* PtGeSb in P2_1/c, #14: HSE06 calculated band gap with spin-orbit coupling 0.00 eV